Computed values

Formula & Space group & System & Theory & Remark & Surface energy σ [J/m²] \\
\hline
rock-salt PbSe & Fm-3m & (110) surface, 13.2 Å film & RPBE & doubtful: it includes the strain energy of another functional's geometry & 0.15 \\
GeSiN2O & P21 & (100) surface, 19.3 Å film & PBE & - & 1.60 \\